Calculations on HfI4* → HfI3* + I* on Hf/N-terminated HfN(100) with harmonic transition-state theory on optB88-vdW//rev-vdW-DF2 (remark: the same calculation in rev-vdW-DF2 missed its lab check on barriers) yield a log10(kf/s⁻¹) at 200 °C of 5.7, a log10(kf/s⁻¹) at 300 °C of 7.0, a log10(kf/s⁻¹) at 400 °C of 7.9, a log10 of the reverse rate constant in s⁻¹ at 300 °C, per site at unit coverages of 10.2 and a reactive sticking coefficient at 300 °C (log10) of 0.0. With harmonic transition-state theory on r2SCAN+rVV10//rev-vdW-DF2, we obtain for SiH2Br2(ads) → SiH2Br(ads) + Br(ads) on the Mo(111) surface (remark: the same calculation in rev-vdW-DF2 missed its lab check on barriers; it probably has a faster way to split; the saddle is mainly another motion than the bond's breaking; further bonds break past the saddle) a log10(kf/s⁻¹) at 200 °C of 12.5, a log10(kf/s⁻¹) at 300 °C of 12.6, a log10(kf/s⁻¹) at 400 °C of 12.6, a log10 of the reverse rate constant in s⁻¹ at 300 °C, per site at unit coverages of -15.6 and a reactive sticking coefficient at 300 °C (log10) of 0.0.